DFT results

We ran TPSS on RbK2Cl3 in No. 71 (remark: doubtful: it includes the strain energy of another functional's geometry) and found that its formation enthalpy is -1.99 eV per atom.
We ran RPA@r2SCAN on TiCr5Si2 in No. 115 and found that its formation enthalpy is -0.32 eV per atom.
We ran DFT-LDA on Y2FeAl4Ga2 in I4/mmm (remark: doubtful: it includes the strain energy of another functional's geometry) and found that its formation enthalpy is -0.51 eV per atom.
When Ca3Hg2AsP3 in No. 8 is calculated with DFT (PBEsol), the formation enthalpy is -0.73 eV per atom.
We ran optB88-vdW on a sheet of BiAsSe3 in R3m (1 layer) and found that its formation enthalpy is -0.16 eV per atom.
We ran optPBE-vdW on Ti2AlO5 in Cmcm (remark: doubtful: it includes the strain energy of another functional's geometry) and found that its formation enthalpy is -3.21 eV per atom.
We ran DFT (PBEsol) on Cd3HgZn2Te6 in No. 156 and found that its formation enthalpy is -0.33 eV per atom.
When Lu5ScHf2N8 in Immm is calculated with r2SCAN meta-GGA, the formation enthalpy is -2.12 eV per atom.
We ran DFT-LDA on ordered GaSe0.5S0.5 in No. 160 and found that its formation enthalpy is -0.63 eV per atom.
We ran rVV10 on VHf2Se6 in P-31m and found that its formation enthalpy is -1.02 eV per atom.
We ran PBEsol+D3(BJ) on ordered Zn0.625Hg0.375Se0.5Te0.5 in No. 8 (remark: doubtful: it includes the strain energy of another functional's geometry) and found that its formation enthalpy is -0.18 eV per atom.
When NbRhCoGa in No. 119 is calculated with AM05 (remark: doubtful: it includes the strain energy of another functional's geometry), the formation enthalpy is -0.46 eV per atom.
When Ta8Rh2GaSn in No. 89 is calculated with r2SCAN+rVV10, the formation enthalpy is -0.16 eV per atom.
When Zr3Co8In in P3m1 is calculated with SevenNet-0 (machine-learned potential), the formation enthalpy is -0.26 eV per atom.
When MgLaAg2 in No. 194 is calculated with HSE06 hybrid DFT (remark: doubtful: it includes the strain energy of another functional's geometry), the formation enthalpy is -0.30 eV per atom.
When Na2MgZrSe4 in No. 10 is calculated with TM, the formation enthalpy is -1.35 eV per atom.